Compound	System	Theory	Remark	Result
V_Ga + H near the interface of an amorphous SiO2 film on amorphous InGaZnO4	2.6 Å into the a-InGaZnO4 from interface 1	HSE06	one site in one model; includes a wider rearrangement of the stack; not checked against measurements	binding energy with respect to atomic H (positive = exothermic binding), q = +1 → +1 5.24 eV; binding energy with respect to atomic H (positive = exothermic binding), q = -1 → -1 4.35 eV; binding energy with respect to atomic H (positive = exothermic binding), q = -2 → -2 4.96 eV; hydrogen binding energy (positive when bound, relative to the free atom) for a midgap Fermi level in amorphous InGaZnO4 4.89 eV; energy required to remove the H atom to a free atom, with the Fermi level at the CBM of amorphous InGaZnO4 3.76 eV
Si vacancy with added H near the interface of SiO2 on Si(001) (model 3)	3.4 angstroms inside the silicon from interface 1	r²SCAN	one site in one model; a nearby site is lower; a lower state of another sort isn't counted; includes a wider rearrangement of the stack; not checked against measurements	binding energy with respect to atomic H (positive = exothermic binding), q = 0 → 0 2.77 eV; H detachment energy to a free atom (electron chemical potential at the Si valence band top, positive if bound) 2.83 eV; dissociation energy to release a free H atom with the Fermi level at midgap of Si (positive if bound) 2.91 eV
Ga-site Al with added H close to the a-HfO2/a-InGa3Zn2O8 interface	3.0 Å into the a-InGa3Zn2O8 from interface 1	HISS	one site in one model; not checked against measurements	binding energy Eb referenced to an isolated H atom, positive for a bound state, for the Fermi level at the valence band maximum of amorphous InGa3Zn2O8 6.50 eV; hydrogen binding energy (positive when bound, relative to the free atom) for a midgap Fermi level in amorphous InGa3Zn2O8 4.59 eV; energy required to remove the H atom to a free atom, with the Fermi level at the CBM of amorphous InGa3Zn2O8 2.69 eV
Ga-site Ge with added H close to the a-Al2O3/a-InGaZnO4 interface	2.2 Å into the a-InGaZnO4 from interface 1	HSE06	one site in one model; not checked against measurements	binding energy Eb referenced to an isolated H atom, positive for a bound state, for the Fermi level at the valence band maximum of amorphous InGaZnO4 5.65 eV; hydrogen binding energy (positive when bound, relative to the free atom) for a midgap Fermi level in amorphous InGaZnO4 4.34 eV; energy required to remove the H atom to a free atom, with the Fermi level at the CBM of amorphous InGaZnO4 3.03 eV